Relaxed structures from a DFT study of interstitial Fe in GaAlSb2 (P-4m2)

They can include metastable forms and reference structures, such as a clean host or a free molecule. Learned potentials proposed many of the starting structures, and made any amorphous part.

A periodic cell (Al12FeGa12Sb24, charge +2, net moment 4 μB), relaxed in HSE06:
49
Lattice="-4.3383 -8.6766 -6.1288 4.3383 -8.6766 6.1288 -8.6766 4.3383 6.1288" pbc="T T T"
Fe -4.406 -8.663 -3.121
Al -6.514 -6.497 -3.062
Sb -2.203 -13.026 -1.54
Sb -6.551 -8.678 -1.451
Sb -2.145 -8.681 -1.493
Sb -6.494 -4.346 -1.523
Sb -2.214 -4.333 -1.547
Ga -4.34 -13.022 0.025
Ga -8.668 -4.334 -0.013
Ga -4.347 -4.338 0.023
Ga -4.339 -8.689 0.083
Sb 0.013 -15.114 1.472
Sb -8.661 -6.48 1.531
Sb -4.33 -6.496 1.538
Sb -8.663 -2.18 1.511
Sb -4.329 -2.16 1.522
Sb 0.005 -2.227 1.479
Sb -4.326 -10.873 1.551
Sb -0.002 -10.838 1.555
Sb -0.007 -6.512 1.555
Al -10.819 -2.158 3.047
Al -6.506 -10.846 3.067
Al -2.169 -10.846 3.091
Al -10.827 -6.53 3.055
Al -6.498 -6.518 3.073
Al -2.178 -6.514 3.089
Al -6.502 -2.179 3.053
Al -2.185 -2.191 3.075
Sb -6.49 -13.011 4.595
Sb -6.474 -8.687 4.592
Sb -2.168 -8.68 4.61
Sb 2.149 -8.681 4.595
Sb -6.482 -4.339 4.577
Sb -2.154 -4.344 4.612
Sb -6.512 0.01 4.554
Ga -8.675 -8.539 6.023
Ga -8.694 -0.13 6.026
Ga -4.325 -8.676 6.145
Ga -0.009 -8.678 6.13
Ga -4.332 -4.348 6.12
Ga -8.583 -4.337 6.167
Ga -4.47 0.003 6.211
Sb -4.322 -6.507 7.643
Sb 0.011 -6.521 7.654
Sb -4.324 -2.192 7.651
Al -6.477 -6.5 9.18
Al -2.165 -6.484 9.18
Al -6.486 -2.177 9.185
Ga -4.341 -4.335 12.195

A periodic cell (Al12FeGa12Sb24, charge +1, net moment 3 μB), relaxed in HSE06 with forces of up to 0.14 eV/Å left:
49
Lattice="-4.3383 -8.6766 -6.1288 4.3383 -8.6766 6.1288 -8.6766 4.3383 6.1288" pbc="T T T"
Al -6.517 -6.499 -3.077
Sb -2.234 -13.01 -1.602
Sb -6.502 -8.672 -1.563
Sb -2.178 -8.68 -1.559
Sb -6.521 -4.343 -1.546
Sb -2.176 -4.338 -1.55
Ga -0.126 -13.019 -0.055
Ga -8.658 -8.672 -0.019
Ga -4.345 -8.672 -0.025
Ga -8.692 -4.363 -0.025
Ga -4.364 -4.339 -0.018
Sb -0.011 -15.194 1.485
Sb -4.334 -10.839 1.502
Sb -0.007 -10.837 1.477
Sb -8.664 -6.515 1.514
Sb -4.343 -6.508 1.498
Sb -0.002 -6.505 1.493
Sb -8.666 -2.178 1.491
Sb -4.336 -2.172 1.498
Sb -0.012 -2.169 1.487
Al -2.173 -10.874 3.041
Al -10.853 -6.489 3.015
Al -2.173 -6.483 3.025
Al -10.846 -2.171 3.043
Al -2.171 -2.164 3.04
Al -6.496 -2.147 3.048
Al -6.496 -10.854 3.055
Al -6.498 -6.49 3.059
Sb -2.12 -8.675 4.527
Sb -6.5 -13.027 4.562
Sb -6.514 -8.675 4.596
Sb 2.17 -8.676 4.562
Sb -6.505 -4.319 4.568
Sb -2.179 -4.332 4.571
Sb -6.492 0.001 4.585
Ga -4.231 -8.671 6.08
Ga 0.014 -8.683 6.109
Ga -8.673 -4.315 6.08
Ga -4.345 -4.309 6.095
Ga -0.027 -4.332 6.117
Ga -8.658 0 6.1
Fe -6.502 -8.676 7.427
Sb -4.321 -6.492 7.619
Sb 0.004 -6.509 7.619
Sb -4.323 -2.158 7.636
Al -6.504 -2.181 9.148
Al -6.504 -6.509 9.168
Al -2.152 -6.527 9.177
Ga -4.329 -4.356 12.206

A periodic cell (Al12FeGa12Sb24, net moment 2 μB), relaxed in HSE06 with forces of up to 0.11 eV/Å left:
49
Lattice="-4.3383 -8.6766 -6.1288 4.3383 -8.6766 6.1288 -8.6766 4.3383 6.1288" pbc="T T T"
Ga -4.323 -8.685 -6.105
Al -6.503 -6.532 -3.057
Al -2.179 -10.851 -3.019
Al -2.182 -6.515 -3.028
Sb -6.518 -4.337 -1.584
Sb -2.175 -13.023 -1.503
Sb -6.518 -8.687 -1.523
Sb -2.176 -8.679 -1.504
Sb -2.173 -4.338 -1.508
Ga -4.333 -13.024 0.04
Ga -0.006 -13.016 0.032
Ga -4.357 -8.682 0.008
Ga -0.003 -8.685 0.02
Ga -8.659 -4.342 0.034
Ga -4.343 -4.329 -0.006
Ga -0.008 -4.344 0.041
Sb 0.003 -15.195 1.544
Sb -4.341 -10.842 1.542
Sb 0.002 -10.843 1.55
Sb -4.344 -6.52 1.546
Fe -6.524 -4.342 1.493
Sb -8.697 -6.543 1.572
Sb -0.005 -6.517 1.552
Sb -0.002 -2.173 1.554
Sb -8.695 -2.137 1.561
Sb -4.346 -2.15 1.553
Al -6.499 -10.851 3.092
Al -2.167 -10.827 3.071
Al 2.169 -10.842 3.087
Al -6.508 -6.521 3.086
Al -2.172 -6.494 3.09
Al 2.173 -6.508 3.084
Al -6.511 -2.17 3.084
Al -2.173 -2.187 3.093
Sb -6.483 -13.027 4.626
Sb -6.516 -8.681 4.624
Sb -2.179 -8.672 4.606
Sb 2.183 -8.676 4.616
Sb -6.506 -4.344 4.602
Sb -2.162 -4.341 4.63
Sb -6.522 -0.011 4.627
Ga -4.337 -8.664 6.145
Ga -0.006 -8.677 6.125
Ga -4.34 -0.011 6.145
Ga -4.329 -4.34 6.152
Sb -4.334 -6.506 7.681
Sb 0 -6.527 7.672
Sb -4.332 -2.175 7.678
Al -2.16 -6.522 9.219

A periodic cell (Al12FeGa12Sb24, charge -2, net moment 2 μB), relaxed in HSE06 with forces of up to 0.15 eV/Å left:
49
Lattice="-4.3383 -8.6766 -6.1288 4.3383 -8.6766 6.1288 -8.6766 4.3383 6.1288" pbc="T T T"
Ga -4.254 -8.568 -6.002
Al -2.196 -10.697 -2.989
Al -6.512 -6.413 -3.007
Sb -2.217 -4.614 -1.724
Sb -2.162 -12.963 -1.542
Sb -6.458 -8.624 -1.52
Sb -2.183 -8.62 -1.362
Sb -6.555 -4.291 -1.427
Ga -0.161 -4.361 -0.089
Ga -4.246 -4.259 -0.073
Ga -4.318 -12.971 0.017
Ga -0.03 -12.938 0.034
Ga -4.346 -8.605 0.109
Ga -0.001 -8.637 0.106
Ga -8.745 -4.145 0.156
Fe -10.854 -5.363 0.811
Sb -8.678 -6.582 1.504
Sb -4.326 -2.136 1.544
Sb -0.017 -15.037 1.61
Sb -4.341 -10.807 1.574
Sb 0.03 -10.809 1.595
Sb -4.366 -6.391 1.562
Sb 0.021 -6.444 1.557
Sb -0.038 -2.315 1.565
Sb -8.669 -1.939 1.626
Al -10.832 -3.416 2.228
Al -2.162 -10.835 3.12
Al -6.521 -10.747 3.077
Al -2.165 -6.456 3.074
Al 2.176 -6.505 3.128
Al -6.541 -6.411 3.096
Al -6.486 -2.059 3.099
Al -2.161 -2.111 3.094
Al 2.168 -10.938 3.207
Sb -6.436 -12.956 4.469
Sb 2.26 -8.698 4.633
Sb -6.52 -8.592 4.626
Sb -2.122 -8.626 4.611
Sb -2.176 -4.292 4.63
Sb -6.541 -4.249 4.633
Sb -6.528 0.085 4.658
Ga -4.31 -8.572 6.123
Ga 0.076 -8.645 6.137
Ga -4.303 -0.034 6.114
Ga -4.353 -4.322 6.159
Sb -4.38 -6.466 7.692
Sb 0.022 -6.475 7.662
Sb -4.349 -2.164 7.669
Al -2.163 -6.482 9.16

A periodic cell (Al12FeGa12Sb24, charge -4), relaxed in HSE06 with forces of up to 0.13 eV/Å left:
49
Lattice="-4.3383 -8.6766 -6.1288 4.3383 -8.6766 6.1288 -8.6766 4.3383 6.1288" pbc="T T T"
Al -2.201 -10.597 -3.094
Al -6.562 -6.366 -2.958
Sb -2.262 -4.643 -1.771
Sb -2.178 -12.879 -1.601
Sb -6.42 -8.64 -1.562
Sb -2.173 -8.599 -1.341
Sb -6.655 -4.276 -1.315
Ga -0.185 -4.4 -0.14
Ga -4.266 -4.265 -0.074
Ga -4.304 -12.982 0.013
Ga -0.054 -12.896 0.007
Ga -8.602 -8.735 -0.019
Ga -4.335 -8.615 0.126
Ga 0.01 -8.63 0.13
Ga -12.835 -4.161 0.223
Ga -8.836 -4.089 0.315
Fe -10.813 -5.187 0.895
Sb 0.04 -2.307 1.398
Sb -8.722 -6.631 1.484
Sb -4.375 -10.827 1.603
Sb 0.027 -10.807 1.613
Sb -4.387 -6.391 1.582
Sb 0.034 -6.436 1.556
Sb -4.296 -2.158 1.564
Sb -0.065 -14.926 1.665
Sb -8.67 -1.821 1.716
Al -10.856 -3.377 2.225
Al -2.027 -2.11 2.994
Al -2.181 -10.869 3.143
Al -6.617 -6.452 3.057
Al -2.162 -6.457 3.071
Al 2.194 -6.48 3.131
Al -6.463 -2.054 3.12
Al -6.548 -10.913 3.154
Al 2.184 -10.925 3.216
Sb -6.447 -13.132 4.495
Sb -6.545 -8.652 4.59
Sb -2.1 -8.636 4.61
Sb -6.549 -4.284 4.61
Sb -2.16 -4.269 4.601
Sb 2.354 -8.67 4.651
Sb -6.507 0.069 4.674
Ga 0.138 -8.678 6.12
Ga -4.333 -8.6 6.078
Ga -4.352 -4.331 6.136
Sb -4.407 -6.494 7.632
Sb 0.013 -6.508 7.647
Sb -4.334 -2.2 7.662
Al -2.198 -6.546 9.106

A periodic cell (Al12FeGa12Sb24, charge -4), relaxed in HSE06 with forces of up to 0.17 eV/Å left:
49
Lattice="-4.3383 -8.6766 -6.1288 4.3383 -8.6766 6.1288 -8.6766 4.3383 6.1288" pbc="T T T"
Ga -4.308 -8.567 -5.937
Al -2.248 -10.651 -3.045
Al -6.541 -6.391 -2.996
Sb -2.226 -4.637 -1.807
Sb -2.147 -12.921 -1.573
Sb -6.453 -8.632 -1.563
Sb -6.581 -4.275 -1.398
Sb -2.167 -8.62 -1.347
Ga -0.175 -4.42 -0.141
Ga -4.221 -4.265 -0.099
Ga -4.285 -12.968 0.015
Ga -0.006 -12.933 0.02
Ga -8.615 -8.711 0.019
Ga 0.03 -8.66 0.125
Ga -4.351 -8.599 0.106
Ga -8.712 -4.066 0.267
Fe -10.799 -5.298 0.808
Sb -8.676 -6.606 1.53
Sb 0.015 -6.459 1.542
Sb -0.036 -2.334 1.454
Sb -0.039 -15.007 1.638
Sb -4.353 -10.805 1.579
Sb 0.026 -10.831 1.599
Sb -4.369 -6.382 1.564
Sb -4.33 -2.157 1.552
Sb -8.695 -1.841 1.73
Al -10.858 -3.4 2.257
Al -2.113 -2.122 3.042
Al -2.161 -10.855 3.114
Al -6.513 -10.813 3.116
Al -2.163 -6.462 3.069
Al 2.171 -6.485 3.121
Al -6.545 -6.411 3.087
Al -6.469 -2.048 3.124
Al 2.186 -10.929 3.189
Sb -6.488 -13.017 4.513
Sb 2.238 -8.689 4.614
Sb -6.516 -8.608 4.584
Sb -2.135 -8.638 4.604
Sb -6.517 -4.256 4.624
Sb -2.149 -4.289 4.609
Sb -6.5 0.091 4.692
Ga 0.066 -8.662 6.148
Ga -4.331 -8.597 6.107
Ga -4.322 -4.317 6.163
Sb -4.382 -6.476 7.66
Sb -0.009 -6.486 7.663
Sb -4.34 -2.177 7.691
Al -2.195 -6.492 9.174

A periodic cell (Al12FeGa12Sb24, charge -3, net moment 1 μB), relaxed in HSE06 with forces of up to 0.17 eV/Å left:
49
Lattice="-4.3383 -8.6766 -6.1288 4.3383 -8.6766 6.1288 -8.6766 4.3383 6.1288" pbc="T T T"
Ga -4.242 -8.545 -5.961
Al -2.184 -10.652 -3.043
Al -6.541 -6.392 -2.979
Sb -2.238 -4.62 -1.729
Sb -2.173 -12.929 -1.562
Sb -6.463 -8.632 -1.529
Sb -2.158 -8.604 -1.368
Sb -6.585 -4.282 -1.381
Ga -0.172 -4.405 -0.099
Ga -4.251 -4.263 -0.059
Ga -4.312 -12.979 0.018
Ga -0.049 -12.931 0.024
Ga 0.016 -8.653 0.117
Ga -4.333 -8.603 0.092
Ga -8.758 -4.14 0.212
Fe -10.816 -5.249 0.789
Sb -8.685 -6.639 1.525
Sb 0.016 -2.338 1.484
Sb -0.051 -14.988 1.639
Sb -4.346 -10.802 1.564
Sb 0.023 -10.823 1.603
Sb 0.03 -6.466 1.561
Sb -4.362 -6.402 1.57
Sb -4.313 -2.142 1.558
Sb -8.662 -1.897 1.657
Al -10.844 -3.389 2.215
Al -2.095 -2.106 3.041
Al -6.525 -10.772 3.075
Al -2.176 -10.843 3.129
Al -2.157 -6.455 3.077
Al 2.18 -6.5 3.142
Al -6.555 -6.428 3.084
Al -6.477 -2.055 3.116
Al 2.172 -10.934 3.211
Sb -6.462 -12.97 4.435
Sb -6.528 -8.61 4.621
Sb -2.124 -8.627 4.615
Sb -6.532 -4.265 4.624
Sb -2.164 -4.276 4.616
Sb 2.273 -8.694 4.652
Sb -6.527 0.084 4.669
Ga 0.083 -8.655 6.142
Ga -4.324 -8.589 6.114
Ga -4.311 -0.058 6.125
Ga -4.342 -4.336 6.158
Sb -4.39 -6.483 7.673
Sb 0.004 -6.485 7.67
Sb -4.354 -2.187 7.668
Al -2.189 -6.488 9.161

A periodic cell (Al12FeGa12Sb24, charge +3, net moment 5 μB), relaxed in HSE06 with forces of up to 0.15 eV/Å left:
49
Lattice="-4.3383 -8.6766 -6.1288 4.3383 -8.6766 6.1288 -8.6766 4.3383 6.1288" pbc="T T T"
Fe -4.371 -8.672 -3.093
Al -6.518 -6.48 -3.06
Sb -2.204 -13.027 -1.538
Sb -6.559 -8.673 -1.467
Sb -2.127 -8.68 -1.491
Sb -6.495 -4.333 -1.512
Sb -2.211 -4.329 -1.532
Ga -8.671 -4.332 -0.016
Ga -4.347 -4.332 0.02
Ga -4.333 -8.682 0.063
Sb 0.006 -15.131 1.472
Sb -4.333 -10.867 1.542
Sb -8.664 -6.48 1.534
Sb -4.337 -6.497 1.538
Sb -8.669 -2.178 1.519
Sb -4.33 -2.156 1.53
Sb -0.004 -2.218 1.472
Sb -0.008 -10.85 1.568
Sb -0.01 -6.512 1.562
Al -6.505 -2.179 3.047
Al -6.506 -10.843 3.057
Al -2.18 -10.836 3.082
Al -10.828 -6.531 3.053
Al -6.503 -6.527 3.066
Al -2.184 -6.518 3.08
Al -2.186 -2.195 3.075
Al -10.817 -2.15 3.054
Sb -6.485 -13.011 4.594
Sb -6.479 -8.691 4.602
Sb -2.169 -8.677 4.62
Sb 2.147 -8.678 4.596
Sb -6.48 -4.343 4.577
Sb -2.155 -4.348 4.616
Sb -6.513 0.009 4.56
Ga -8.679 -8.546 6.02
Ga -8.689 -0.13 6.027
Ga -4.328 -8.676 6.139
Ga -0.003 -8.676 6.125
Ga -4.33 -4.354 6.115
Ga -0.003 -4.346 6.143
Ga -8.545 -4.344 6.19
Ga -4.474 -0.003 6.212
Sb -4.327 -6.509 7.65
Sb 0.011 -6.518 7.656
Sb -4.327 -2.198 7.654
Al -6.479 -6.501 9.178
Al -2.163 -6.486 9.17
Al -6.488 -2.178 9.178
Ga -4.335 -4.336 12.172

A periodic cell (Al12FeGa12Sb24, charge +3, net moment 3 μB), relaxed in HSE06:
49
Lattice="-4.3383 -8.6766 -6.1288 4.3383 -8.6766 6.1288 -8.6766 4.3383 6.1288" pbc="T T T"
Fe -4.405 -8.668 -3.13
Al -6.508 -6.492 -3.068
Sb -2.205 -13.029 -1.536
Sb -2.151 -8.685 -1.485
Sb -6.491 -4.342 -1.508
Sb -2.213 -4.329 -1.541
Sb -6.542 -8.676 -1.442
Ga -4.337 -13.025 0.017
Ga -8.668 -4.334 -0.019
Ga -4.341 -4.337 0.019
Ga -4.333 -8.689 0.084
Sb 0.012 -15.107 1.478
Sb -8.662 -6.48 1.536
Sb -8.664 -2.182 1.522
Sb -4.329 -2.154 1.528
Sb 0.003 -2.235 1.484
Sb -4.327 -10.877 1.561
Sb -0.003 -10.837 1.562
Sb -4.33 -6.497 1.552
Sb -0.009 -6.517 1.56
Al -10.83 -6.533 3.048
Al -10.824 -2.158 3.044
Al -6.5 -2.179 3.048
Al -6.508 -10.85 3.061
Al -2.168 -10.847 3.083
Al -6.5 -6.519 3.066
Al -2.175 -6.512 3.083
Al -2.182 -2.191 3.068
Sb -6.495 -13.012 4.609
Sb -6.474 -8.689 4.599
Sb -2.174 -8.681 4.618
Sb 2.152 -8.677 4.601
Sb -6.483 -4.342 4.583
Sb -2.154 -4.345 4.622
Sb -6.509 0.013 4.556
Ga -8.677 -8.53 6.011
Ga -8.689 -0.139 6.016
Ga -4.328 -8.677 6.139
Ga -0.008 -8.674 6.115
Ga -4.332 -4.346 6.112
Ga -8.585 -4.338 6.153
Ga -4.462 0.003 6.196
Sb -4.325 -6.504 7.649
Sb 0.012 -6.524 7.664
Sb -4.324 -2.192 7.657
Al -6.479 -6.497 9.173
Al -2.166 -6.481 9.171
Al -6.487 -2.176 9.174
Ga -4.345 -4.335 12.198

A periodic cell (Al12FeGa12Sb24, net moment 4 μB), relaxed in HSE06:
49
Lattice="-4.3383 -8.6766 -6.1288 4.3383 -8.6766 6.1288 -8.6766 4.3383 6.1288" pbc="T T T"
Ga -4.327 -8.678 -6.104
Al -2.194 -10.85 -3.018
Al -6.511 -6.516 -3.033
Al -2.169 -6.542 -3.049
Sb -2.068 -4.337 -1.588
Sb -2.175 -13.02 -1.494
Sb -6.514 -8.689 -1.518
Sb -2.172 -8.683 -1.492
Sb -6.477 -4.346 -1.486
Ga -4.192 -4.319 -0.053
Ga -4.344 -13.01 0.035
Ga -0.006 -13.024 0.036
Ga -4.353 -8.682 0.027
Ga -8.709 -4.357 0.05
Ga -0.021 -8.685 0.076
Fe -6.479 -4.366 1.448
Sb -8.717 -6.564 1.547
Sb -4.363 -6.479 1.525
Sb -4.347 -2.173 1.526
Sb -0.007 -2.172 1.544
Sb -8.696 -2.144 1.523
Sb -0.006 -15.192 1.558
Sb -0.021 -10.868 1.572
Sb -4.343 -10.85 1.561
Sb -0.021 -6.501 1.566
Al -6.516 -10.846 3.093
Al -2.181 -10.845 3.113
Al -6.548 -6.481 3.093
Al -2.197 -6.485 3.094
Al 2.161 -6.503 3.091
Al -6.536 -2.232 3.073
Al -2.178 -2.182 3.081
Sb -6.51 -13.027 4.599
Sb -6.529 -8.678 4.61
Sb -2.173 -8.661 4.616
Sb 2.181 -8.677 4.613
Sb -2.176 -4.331 4.627
Sb -6.509 -0.03 4.6
Sb -6.528 -4.347 4.675
Ga -4.353 -8.653 6.124
Ga 0.007 -8.659 6.145
Ga -4.347 -0.03 6.129
Ga -4.326 -4.329 6.171
Ga -8.646 -0.006 6.161
Sb -4.322 -6.507 7.661
Sb -0.002 -6.499 7.682
Sb -4.346 -2.16 7.683
Al -6.493 -6.482 9.183
Al -2.171 -6.529 9.221

A periodic cell (Al12FeGa12Sb24, charge -1, net moment 1 μB), relaxed in HSE06:
49
Lattice="-4.3383 -8.6766 -6.1288 4.3383 -8.6766 6.1288 -8.6766 4.3383 6.1288" pbc="T T T"
Al -6.515 -6.513 -3.041
Sb -2.181 -12.968 -1.557
Sb -2.183 -4.382 -1.551
Sb -6.48 -8.681 -1.521
Sb -2.161 -8.675 -1.503
Sb -6.521 -4.336 -1.514
Ga -4.332 -13.015 0.006
Ga -0.016 -13.002 -0.019
Ga -4.315 -8.68 0.044
Ga 0.005 -8.67 0.043
Ga -12.994 -4.345 0.027
Ga -8.693 -4.334 0.008
Ga -4.335 -4.338 0.009
Fe -10.823 -4.339 1.373
Sb -0.026 -15.153 1.528
Sb -4.346 -10.86 1.544
Sb 0.008 -10.858 1.531
Sb -8.665 -6.549 1.512
Sb -4.348 -6.493 1.548
Sb 0.018 -6.485 1.538
Sb -4.337 -2.179 1.542
Sb -0.019 -2.213 1.526
Sb -8.675 -2.122 1.528
Al -10.843 -6.433 3.018
Al -10.858 -2.236 3.027
Al 2.172 -10.869 3.084
Al -6.519 -10.843 3.061
Al -2.165 -10.848 3.069
Al -6.521 -6.501 3.082
Al -2.158 -6.495 3.065
Al 2.182 -6.494 3.092
Al -6.515 -2.181 3.074
Al -2.164 -2.17 3.086
Sb -6.515 -13.022 4.531
Sb -6.511 -8.68 4.595
Sb -2.135 -8.67 4.588
Sb 2.202 -8.684 4.595
Sb -6.516 -4.341 4.612
Sb -2.178 -4.34 4.616
Sb -6.505 -0.005 4.586
Ga -4.324 -8.668 6.106
Ga 0.035 -8.683 6.137
Ga -4.348 -4.35 6.15
Ga -8.685 -0.013 6.104
Ga -4.331 -0.025 6.113
Sb -4.351 -6.522 7.649
Sb -4.346 -2.183 7.65
Sb 0.004 -6.51 7.655
Al -2.173 -6.523 9.176

A periodic cell (Al12FeGa12Sb24, charge -1, net moment 3 μB), relaxed in HSE06 with forces of up to 0.11 eV/Å left:
49
Lattice="-4.3383 -8.6766 -6.1288 4.3383 -8.6766 6.1288 -8.6766 4.3383 6.1288" pbc="T T T"
Ga -4.314 -8.694 -6.076
Al -6.498 -6.518 -3.058
Sb -2.214 -12.997 -1.551
Sb -6.467 -4.334 -1.572
Sb -6.476 -8.684 -1.523
Sb -2.181 -8.677 -1.52
Sb -2.206 -4.361 -1.544
Ga -0.037 -12.991 -0.024
Ga 0.011 -8.666 0.014
Ga -0.031 -4.364 -0.018
Ga -8.6 -4.321 -0.018
Ga -4.345 -4.334 0.025
Ga -4.312 -8.689 0.06
Fe -10.806 -4.342 1.384
Sb -0.028 -15.135 1.513
Sb 0.012 -10.842 1.507
Sb -8.687 -6.524 1.521
Sb 0.005 -6.495 1.528
Sb -4.34 -2.169 1.538
Sb -0.043 -2.249 1.541
Sb -8.687 -2.132 1.529
Sb -4.352 -10.868 1.564
Sb -4.357 -6.494 1.552
Al -2.148 -10.834 3.046
Al -10.852 -6.466 3.038
Al -10.854 -2.21 3.038
Al 2.162 -10.861 3.076
Al -6.514 -10.842 3.07
Al -6.523 -6.49 3.076
Al -2.161 -6.491 3.06
Al 2.171 -6.504 3.079
Al -6.512 -2.18 3.067
Al -2.177 -2.191 3.094
Sb -6.495 -13.016 4.557
Sb -6.522 -8.669 4.592
Sb -2.126 -8.669 4.577
Sb 2.214 -8.688 4.59
Sb -6.504 -4.335 4.607
Sb -2.183 -4.349 4.63
Sb -6.527 -0.008 4.585
Ga -4.314 -8.664 6.099
Ga 0.045 -8.681 6.128
Ga -4.333 -0.009 6.103
Ga -0.009 -4.355 6.164
Ga -4.343 -4.348 6.165
Sb -4.348 -6.523 7.665
Sb 0 -6.529 7.674
Sb -4.343 -2.165 7.656
Al -2.165 -6.52 9.187

A periodic cell (Al12FeGa12Sb24, charge +2, net moment 4 μB), relaxed in DD-RSH-CAM:
49
Lattice="-4.3383 -8.6766 -6.1288 4.3383 -8.6766 6.1288 -8.6766 4.3383 6.1288" pbc="T T T"
Fe -4.397 -8.663 -3.114
Al -6.518 -6.488 -3.057
Sb -2.217 -4.332 -1.556
Sb -2.208 -13.027 -1.55
Sb -2.115 -8.682 -1.484
Sb -6.493 -4.339 -1.527
Sb -6.584 -8.679 -1.448
Ga -4.341 -13.024 0.026
Ga -8.668 -4.334 -0.014
Ga -4.347 -4.336 0.025
Ga -4.34 -8.689 0.079
Sb 0.008 -15.086 1.459
Sb -8.662 -6.476 1.539
Sb -4.33 -6.497 1.542
Sb 0 -2.257 1.466
Sb -8.661 -2.181 1.515
Sb -4.328 -2.159 1.527
Sb -4.327 -10.873 1.555
Sb -0.002 -10.839 1.566
Sb -0.008 -6.512 1.565
Al -10.817 -2.156 3.045
Al -6.505 -10.846 3.067
Al -2.171 -10.843 3.091
Al -10.828 -6.532 3.055
Al -6.497 -6.519 3.072
Al -2.18 -6.517 3.09
Al -6.501 -2.179 3.051
Al -2.188 -2.198 3.079
Sb -6.511 0.01 4.541
Sb -6.488 -13.011 4.587
Sb -6.469 -8.687 4.584
Sb -2.17 -8.681 4.606
Sb 2.15 -8.68 4.591
Sb -2.155 -4.35 4.607
Sb -6.476 -4.34 4.566
Ga -8.675 -8.523 6.011
Ga -8.693 -0.146 6.015
Ga -4.325 -8.675 6.146
Ga -0.009 -8.677 6.128
Ga -4.331 -4.348 6.121
Ga -8.559 -4.337 6.184
Ga -4.488 0.003 6.226
Sb -4.321 -6.506 7.648
Sb 0.01 -6.523 7.66
Sb -4.324 -2.196 7.661
Al -6.475 -6.498 9.181
Al -2.165 -6.482 9.178
Al -6.486 -2.18 9.186
Ga -4.338 -4.335 12.197

A periodic cell (Al12FeGa12Sb24, charge +1, net moment 3 μB), relaxed in DD-RSH-CAM with forces of up to 0.22 eV/Å left:
49
Lattice="-4.3383 -8.6766 -6.1288 4.3383 -8.6766 6.1288 -8.6766 4.3383 6.1288" pbc="T T T"
Al -6.519 -6.499 -3.076
Sb -2.245 -13.01 -1.614
Sb -6.503 -8.673 -1.57
Sb -2.179 -8.687 -1.561
Sb -6.52 -4.343 -1.552
Sb -2.176 -4.339 -1.553
Ga -0.136 -13.018 -0.063
Ga -8.657 -8.672 -0.019
Ga -4.347 -8.672 -0.025
Ga -8.691 -4.364 -0.025
Ga -4.364 -4.34 -0.016
Sb -0.014 -15.195 1.492
Sb -4.335 -10.839 1.507
Sb -0.01 -10.835 1.484
Sb -8.664 -6.516 1.52
Sb -4.344 -6.509 1.505
Sb -0.003 -6.505 1.497
Sb -8.662 -2.18 1.497
Sb -4.336 -2.172 1.504
Sb -0.014 -2.17 1.493
Al -2.174 -10.875 3.04
Al -10.854 -6.49 3.012
Al -2.172 -6.481 3.025
Al -10.846 -2.18 3.049
Al -2.172 -2.165 3.04
Al -6.494 -2.147 3.048
Al -6.495 -10.854 3.054
Al -6.499 -6.491 3.058
Sb -2.111 -8.674 4.515
Sb -6.5 -13.027 4.555
Sb -6.514 -8.676 4.587
Sb 2.171 -8.668 4.56
Sb -6.505 -4.319 4.561
Sb -2.18 -4.331 4.565
Sb -6.492 0.001 4.579
Ga -4.222 -8.671 6.074
Ga 0.015 -8.683 6.111
Ga -8.672 -4.315 6.081
Ga -4.345 -4.308 6.095
Ga -0.03 -4.332 6.118
Ga -8.658 0 6.099
Fe -6.502 -8.676 7.434
Sb -4.318 -6.49 7.625
Sb 0.005 -6.509 7.625
Sb -4.322 -2.157 7.642
Al -6.504 -2.179 9.145
Al -6.503 -6.5 9.174
Al -2.15 -6.527 9.177
Ga -4.328 -4.357 12.207

A periodic cell (Al12FeGa12Sb24, charge -2, net moment 2 μB), relaxed in DD-RSH-CAM:
49
Lattice="-4.3383 -8.6766 -6.1288 4.3383 -8.6766 6.1288 -8.6766 4.3383 6.1288" pbc="T T T"
Ga -4.359 -8.515 -5.982
Al -2.188 -10.755 -2.972
Al -6.529 -6.425 -3.011
Sb -2.225 -4.662 -1.808
Sb -2.159 -12.999 -1.527
Sb -6.458 -8.62 -1.532
Sb -6.531 -4.289 -1.457
Sb -2.168 -8.654 -1.388
Ga -0.189 -4.363 -0.131
Ga -4.215 -4.264 -0.09
Ga -4.328 -12.968 0.022
Ga 0.003 -12.931 0.029
Ga -8.622 -8.664 0.022
Ga -4.338 -8.611 0.102
Ga 0.006 -8.625 0.106
Ga -8.692 -4.123 0.132
Fe -10.862 -5.461 0.713
Sb 0.013 -6.429 1.55
Sb -0.088 -2.291 1.533
Sb -4.347 -2.139 1.548
Sb -4.336 -10.805 1.582
Sb 0.026 -10.797 1.587
Sb -8.588 -6.542 1.591
Sb -4.335 -6.388 1.558
Sb 0.002 -15.016 1.662
Sb -8.701 -1.958 1.696
Al -10.85 -3.431 2.26
Al -2.153 -10.825 3.108
Al -6.511 -10.715 3.055
Al -2.153 -6.464 3.073
Al 2.159 -6.517 3.115
Al -6.444 -6.401 3.148
Al -2.195 -2.111 3.104
Al -6.487 -2.049 3.126
Al 2.163 -10.955 3.188
Sb -6.516 -12.937 4.446
Sb 2.214 -8.708 4.603
Sb -6.489 -8.596 4.62
Sb -2.134 -8.631 4.6
Sb -2.179 -4.298 4.615
Sb -6.52 -4.231 4.652
Sb -6.511 0.118 4.674
Ga -4.301 -8.607 6.146
Ga 0.056 -8.645 6.143
Ga -4.339 -4.31 6.183
Sb -4.39 -6.464 7.695
Sb 0.008 -6.477 7.67
Sb -4.353 -2.146 7.692
Al -2.18 -6.476 9.157
